Formula	System	Theory	Remark	Result
a-InGaZnO (In:Ga:Zn = 1:1:2)	Zn atom (bonded to 4 O; 3.39 Å from the defect) at an O vacancy holding two H (charge +2; as one H on metal and a hydroxyl; the missing O was bonded to 1 In, 1 Ga and 2 Zn; nearest metals Zn at 2.0 Å, Zn at 2.0 Å, In at 2.2 Å, Ga at 2.4 Å and Zn at 3.4 Å)	r2SCAN meta-GGA	not checked against measurements; a learned potential made the glass; without the cell's charged background, about 0.2 eV higher per unit of positive charge; with the core hole its sign may differ	Zn 1s binding energy shift in the initial-state approximation, relative to the Zn mean in the pristine film 0.40 eV; initial-state chemical shift of the Zn 1s XPS binding energy from the same atom's defect-free value 0.26 eV
amorphous InZnO_x (In/Zn = 1/3)	Zn atom (bonded to 5 O; 3.82 Å from the defect) at interstitial H (charge -1; as H on metal; nearest metals Zn at 1.6 Å, Zn at 1.9 Å, In at 2.2 Å, Zn at 3.0 Å and Zn at 3.1 Å)	r2SCAN meta-GGA	not checked against measurements; a learned potential made the glass; usually not the lowest form at this charge; without the cell's charged background, about 0.2 eV higher per unit of positive charge; with the core hole its sign may differ	Zn 1s binding energy shift in the initial-state approximation, relative to the Zn mean in the pristine film -0.38 eV; initial-state chemical shift of the Zn 1s XPS binding energy from the same atom's defect-free value -0.02 eV
amorphous GaZnO_x (Ga/Zn = 1/1)	Zn atom (bonded to 4 O; 3.80 Å from the defect) at an O vacancy (charge 0; the missing O was bonded to 2 Ga and 1 Zn; nearest metals Ga at 1.7 Å, Zn at 1.9 Å, Ga at 2.9 Å, Ga at 3.0 Å and Ga at 3.6 Å)	r2SCAN meta-GGA	not checked against measurements; a learned potential made the glass; includes a lasting rearrangement of the glass; with the core hole its sign may differ	Zn 1s binding energy shift in the initial-state approximation, relative to the Zn mean in the pristine film -0.46 eV; initial-state chemical shift of the Zn 1s XPS binding energy from the same atom's defect-free value -0.10 eV
amorphous Ga-Zn oxide (Ga:Zn = 1:5)	Zn atom (bonded to 4 O; 3.76 Å from the defect) at an O vacancy holding one H (charge +1; as H on metal; the missing O was bonded to 4 Zn; nearest metals Zn at 1.6 Å, Zn at 2.0 Å, Zn at 2.1 Å, Zn at 2.9 Å and Zn at 3.5 Å)	r2SCAN meta-GGA	not checked against measurements; a learned potential made the glass; without the cell's charged background, about 0.2 eV higher per unit of positive charge; with the core hole its sign may differ	Zn 1s binding energy shift in the initial-state approximation, relative to the Zn mean in the pristine film -0.16 eV; initial-state chemical shift of the Zn 1s XPS binding energy from the same atom's defect-free value -0.09 eV
amorphous InZnO_x (In/Zn = 2/1)	Zn atom (bonded to 4 O; 3.91 Å from the defect) at an O vacancy holding one H (charge +1; as H on metal; the missing O was bonded to 3 In; nearest metals In at 2.0 Å, In at 2.3 Å, In at 3.4 Å, In at 3.6 Å and In at 3.8 Å)	r2SCAN meta-GGA	not checked against measurements; a learned potential made the glass; without the cell's charged background, about 0.2 eV higher per unit of positive charge; with the core hole its sign may differ	Zn 1s binding energy shift in the initial-state approximation, relative to the Zn mean in the pristine film 0.00 eV; initial-state chemical shift of the Zn 1s XPS binding energy from the same atom's defect-free value 0.01 eV
amorphous In-Ga-Zn oxide (In:Ga:Zn = 3:1:2)	Zn atom (bonded to 5 O and 1 H; to 5 O without the defect; 1.81 Å from the defect) at an O vacancy with one H 2.3 Å away (charge -1; as H on metal; the missing O was bonded to 3 In and 1 Ga; the metals nearest to the vacant site are Ga at 1.8 Å, In at 2.1 Å, In at 2.3 Å, In at 2.7 Å and Zn at 3.0 Å)	r2SCAN meta-GGA	not checked against measurements; a learned potential made the glass; the structure isn't a minimum in HSE06; it may ionize in a larger cell; metals trap two of the electrons, and in HSE06 such forms are almost never as stable as charge +1; without the cell's charged background, about 0.2 eV higher per unit of positive charge; with the core hole its sign may differ	Zn 1s binding energy shift in the initial-state approximation, relative to the Zn mean in the pristine film -0.08 eV; initial-state chemical shift of the Zn 1s XPS binding energy from the same atom's defect-free value 0.06 eV
a-InGaZnO (In:Ga:Zn = 2:1:3)	Zn atom (bonded to 4 O; 3.66 Å from the defect) at an O vacancy (charge +2; the missing O was bonded to 1 In, 1 Ga and 2 Zn; nearest metals Zn at 2.1 Å, Zn at 2.3 Å, In at 2.4 Å, Ga at 2.4 Å and Zn at 3.3 Å)	r2SCAN meta-GGA	not checked against measurements; a learned potential made the glass; without the cell's charged background, about 0.2 eV higher per unit of positive charge; with the core hole its sign may differ	Zn 1s binding energy shift in the initial-state approximation, relative to the Zn mean in the pristine film -0.11 eV; initial-state chemical shift of the Zn 1s XPS binding energy from the same atom's defect-free value 0.27 eV
a-InGaZnO (In:Ga:Zn = 1:2:1)	Zn atom (bonded to 4 O; 2.58 Å from the defect) at an O vacancy with two H 2.2 and 4.7 Å away (charge +2; as one H on metal and a hydroxyl; the missing O was bonded to 2 In, 1 Ga and 1 Zn; the metals nearest to the vacant site are Zn at 2.0 Å, Ga at 2.1 Å, In at 2.5 Å, In at 2.9 Å and Ga at 3.2 Å)	r2SCAN meta-GGA	not checked against measurements; a learned potential made the glass; without the cell's charged background, about 0.2 eV higher per unit of positive charge; with the core hole its sign may differ	Zn 1s binding energy shift in the initial-state approximation, relative to the Zn mean in the pristine film -0.32 eV; initial-state chemical shift of the Zn 1s XPS binding energy from the same atom's defect-free value 0.04 eV
amorphous InZnO_x (In/Zn = 5/1)	Zn atom (bonded to 4 O; 3.87 Å from the defect) at interstitial H (charge -1; as H on metal; nearest metals In at 1.9 Å, In at 2.0 Å, In at 2.8 Å, Zn at 3.0 Å and In at 3.2 Å)	r2SCAN meta-GGA	not checked against measurements; a learned potential made the glass; usually not the lowest form at this charge; includes a lasting rearrangement of the glass; without the cell's charged background, about 0.2 eV higher per unit of positive charge; with the core hole its sign may differ	Zn 1s binding energy shift in the initial-state approximation, relative to the Zn mean in the pristine film -0.28 eV; initial-state chemical shift of the Zn 1s XPS binding energy from the same atom's defect-free value 0.00 eV
amorphous InZnO_x (In/Zn = 1/5)	Zn atom (bonded to 4 O; 3.48 Å from the defect) at an O vacancy (charge +2; the missing O was bonded to 1 In and 3 Zn; nearest metals Zn at 2.2 Å, In at 2.3 Å, Zn at 2.3 Å, Zn at 2.5 Å and Zn at 3.3 Å)	r2SCAN meta-GGA	not checked against measurements; a learned potential made the glass; without the cell's charged background, about 0.2 eV higher per unit of positive charge; with the core hole its sign may differ	Zn 1s binding energy shift in the initial-state approximation, relative to the Zn mean in the pristine film -0.03 eV; initial-state chemical shift of the Zn 1s XPS binding energy from the same atom's defect-free value 0.16 eV
amorphous In-Ga-Zn oxide (In:Ga:Zn = 1:3:2)	Zn atom (neighbours O at 1.90, 1.93, 1.98 and 2.10 Å; nearest metal Ga at 2.81 Å), defect-free, quenched sample 6	r2SCAN meta-GGA	not checked against measurements; a learned potential made the glass	Zn 1s binding energy shift in the initial-state approximation, relative to the Zn mean in the pristine film 0.04 eV
amorphous GaZnO_x (Ga/Zn = 5/1)	Zn atom (bonded to 4 O; to 6 O without the defect; 2.60 Å from the defect) at an O vacancy (charge 0; the missing O was bonded to 3 Ga and 1 Zn; nearest metals Ga at 1.4 Å, Ga at 1.8 Å, Zn at 2.6 Å, Ga at 2.8 Å and Ga at 3.5 Å)	r2SCAN meta-GGA	not checked against measurements; a learned potential made the glass; includes a lasting rearrangement of the glass; with the core hole its sign may differ	Zn 1s binding energy shift in the initial-state approximation, relative to the Zn mean in the pristine film -0.07 eV; initial-state chemical shift of the Zn 1s XPS binding energy from the same atom's defect-free value -0.07 eV
amorphous In-Ga-Zn oxide (In:Ga:Zn = 5:1:3)	Zn atom (bonded to 4 O; 2.53 Å from the defect) at an O vacancy holding two H (charge +2; as one H on metal and a hydroxyl; the missing O was bonded to 2 In, 1 Ga and 1 Zn; nearest metals In at 2.2 Å, Zn at 2.2 Å, In at 2.3 Å, Ga at 2.3 Å and In at 3.4 Å)	r2SCAN meta-GGA	not checked against measurements; a learned potential made the glass; without the cell's charged background, about 0.2 eV higher per unit of positive charge; with the core hole its sign may differ	Zn 1s binding energy shift in the initial-state approximation, relative to the Zn mean in the pristine film -0.02 eV; initial-state chemical shift of the Zn 1s XPS binding energy from the same atom's defect-free value 0.10 eV
a-InGaZnO (In:Ga:Zn = 5:1:6)	Zn atom (bonded to 5 O; 3.38 Å from the defect) at interstitial H (charge -1; as a hydroxyl; nearest metals Zn at 2.4 Å, In at 2.4 Å, Zn at 2.4 Å, In at 2.5 Å and Zn at 2.9 Å)	r2SCAN meta-GGA	not checked against measurements; a learned potential made the glass; the structure isn't a minimum in HSE06; it may ionize in a larger cell; metals trap two of the electrons, and in HSE06 such forms are almost never as stable as charge +1; without the cell's charged background, about 0.2 eV higher per unit of positive charge; with the core hole its sign may differ	Zn 1s binding energy shift in the initial-state approximation, relative to the Zn mean in the pristine film 0.04 eV; initial-state chemical shift of the Zn 1s XPS binding energy from the same atom's defect-free value -0.03 eV
amorphous In-Zn oxide (In:Zn = 1:2)	Zn atom (neighbours O at 1.92, 1.97, 2.20 and 2.48 Å; H at 1.66 Å; nearest metal Zn at 2.75 Å; 1.66 Å from the defect) at an O vacancy holding one H (charge +1; as H on metal; the missing O was bonded to 5 Zn; nearest metals Zn at 1.9 Å, Zn at 2.0 Å, Zn at 2.1 Å, Zn at 2.4 Å and Zn at 2.5 Å)	r2SCAN meta-GGA	not checked against measurements; a learned potential made the glass; without the cell's charged background, about 0.2 eV higher per unit of positive charge; with the core hole its sign may differ	Zn 1s binding energy shift in the initial-state approximation, relative to the Zn mean in the pristine film 0.56 eV; initial-state chemical shift of the Zn 1s XPS binding energy from the same atom's defect-free value -0.20 eV
amorphous In-Zn oxide (In:Zn = 1:1)	Zn atom (bonded to 4 O; 3.68 Å from the defect) at an O vacancy (charge 0; the missing O was bonded to 1 In and 2 Zn; nearest metals Zn at 1.4 Å, Zn at 1.7 Å, In at 1.9 Å, Zn at 3.4 Å and Zn at 3.5 Å)	r2SCAN meta-GGA	not checked against measurements; a learned potential made the glass; with the core hole its sign may differ	Zn 1s binding energy shift in the initial-state approximation, relative to the Zn mean in the pristine film 0.12 eV; initial-state chemical shift of the Zn 1s XPS binding energy from the same atom's defect-free value 0.02 eV
amorphous form of InGaZnO4	Zn atom (bonded to 4 O; 3.88 Å from the defect) at an O vacancy holding one H (charge -1; as H on metal; the missing O was bonded to 1 Ga and 3 Zn; nearest metals Zn at 1.6 Å, Zn at 1.8 Å, Ga at 1.9 Å, Zn at 2.0 Å and In at 3.4 Å)	r2SCAN meta-GGA	not checked against measurements; a learned potential made the glass; metals trap two of the electrons, and in HSE06 such forms are almost never as stable as charge +1; without the cell's charged background, about 0.2 eV higher per unit of positive charge; with the core hole its sign may differ	Zn 1s binding energy shift in the initial-state approximation, relative to the Zn mean in the pristine film -0.44 eV; initial-state chemical shift of the Zn 1s XPS binding energy from the same atom's defect-free value -0.13 eV
a-InGaZnO (In:Ga:Zn = 1:3:6)	Zn atom (with a share of the trapped electrons; neighbours O at 1.98, 2.01 and 2.16 Å; nearest metal Zn at 2.55 Å; 1.67 Å from the defect) at an O vacancy (charge 0; the missing O was bonded to 1 In, 1 Ga and 2 Zn; nearest metals Zn at 1.6 Å, Zn at 1.7 Å, In at 2.2 Å, Ga at 2.4 Å and Zn at 2.8 Å)	r2SCAN meta-GGA	not checked against measurements; a learned potential made the glass; with the core hole its sign may differ	Zn 1s binding energy shift in the initial-state approximation, relative to the Zn mean in the pristine film 0.76 eV; initial-state chemical shift of the Zn 1s XPS binding energy from the same atom's defect-free value 0.60 eV
amorphous Ga-Zn oxide (Ga:Zn = 2:1)	Zn atom (bonded to 4 O; 3.36 Å from the defect) at an O vacancy with one H 3.4 Å away (charge +1; as H on metal; the missing O was bonded to 2 Ga and 1 Zn; the metals nearest to the vacant site are Ga at 1.7 Å, Ga at 2.0 Å, Zn at 2.1 Å, Ga at 3.3 Å and Zn at 3.4 Å)	r2SCAN meta-GGA	not checked against measurements; a learned potential made the glass; without the cell's charged background, about 0.2 eV higher per unit of positive charge; with the core hole its sign may differ	Zn 1s binding energy shift in the initial-state approximation, relative to the Zn mean in the pristine film 0.36 eV; initial-state chemical shift of the Zn 1s XPS binding energy from the same atom's defect-free value -0.10 eV
amorphous GaZnO_x (Ga/Zn = 1/2)	Zn atom (bonded to 4 O; 3.34 Å from the defect) at an O vacancy (charge +2; the missing O was bonded to 4 Zn; nearest metals Zn at 2.2 Å, Zn at 2.6 Å, Zn at 2.8 Å, Ga at 3.1 Å and Zn at 3.3 Å)	r2SCAN meta-GGA	not checked against measurements; a learned potential made the glass; includes a lasting rearrangement of the glass; without the cell's charged background, about 0.2 eV higher per unit of positive charge; with the core hole its sign may differ	Zn 1s binding energy shift in the initial-state approximation, relative to the Zn mean in the pristine film -0.06 eV; initial-state chemical shift of the Zn 1s XPS binding energy from the same atom's defect-free value 0.00 eV
a-InGaZnO (In:Ga:Zn = 2:1:1)	Zn atom (bonded to 4 O; 3.96 Å from the defect) at an O vacancy with one H 2.2 Å away (charge -1; as H on metal; the missing O was bonded to 1 In and 2 Ga; the metals nearest to the vacant site are Ga at 1.0 Å, Ga at 1.8 Å, In at 2.7 Å, In at 3.0 Å and Zn at 3.4 Å)	r2SCAN meta-GGA	not checked against measurements; a learned potential made the glass; metals trap two of the electrons, and in HSE06 such forms are almost never as stable as charge +1; without the cell's charged background, about 0.2 eV higher per unit of positive charge; with the core hole its sign may differ	Zn 1s binding energy shift in the initial-state approximation, relative to the Zn mean in the pristine film 0.25 eV; initial-state chemical shift of the Zn 1s XPS binding energy from the same atom's defect-free value -0.24 eV
amorphous In-Ga-Zn oxide (In:Ga:Zn = 1:1:4)	Zn atom (bonded to 4 O; 2.97 Å from the defect) at interstitial H (charge +1; as a hydroxyl; nearest metals Zn at 2.4 Å, Ga at 2.4 Å, Zn at 2.6 Å, In at 2.7 Å and Ga at 2.8 Å)	r2SCAN meta-GGA	not checked against measurements; a learned potential made the glass; includes a lasting rearrangement of the glass; without the cell's charged background, about 0.2 eV higher per unit of positive charge; with the core hole its sign may differ	Zn 1s binding energy shift in the initial-state approximation, relative to the Zn mean in the pristine film 0.05 eV; initial-state chemical shift of the Zn 1s XPS binding energy from the same atom's defect-free value 0.20 eV
a-InGaZnO (In:Ga:Zn = 2:1:2)	Zn atom (bonded to 4 O; 2.88 Å from the defect) at an O vacancy (charge 0; the missing O was bonded to 2 In and 2 Ga; nearest metals In at 1.9 Å, Ga at 2.1 Å, Ga at 2.2 Å, In at 2.4 Å and Zn at 2.9 Å)	r2SCAN meta-GGA	not checked against measurements; a learned potential made the glass; it may ionize in a larger cell; with the core hole its sign may differ	Zn 1s binding energy shift in the initial-state approximation, relative to the Zn mean in the pristine film 0.45 eV; initial-state chemical shift of the Zn 1s XPS binding energy from the same atom's defect-free value 0.09 eV
a-InGaZnO (In:Ga:Zn = 3:2:1)	Zn atom (bonded to 4 O; 3.60 Å from the defect) at an O vacancy (charge 0; the missing O was bonded to 1 In, 1 Ga and 1 Zn; nearest metals Zn at 1.5 Å, Ga at 1.7 Å, In at 2.5 Å, In at 3.1 Å and Ga at 3.4 Å)	r2SCAN meta-GGA	not checked against measurements; a learned potential made the glass; with the core hole its sign may differ	Zn 1s binding energy shift in the initial-state approximation, relative to the Zn mean in the pristine film 0.27 eV; initial-state chemical shift of the Zn 1s XPS binding energy from the same atom's defect-free value 0.01 eV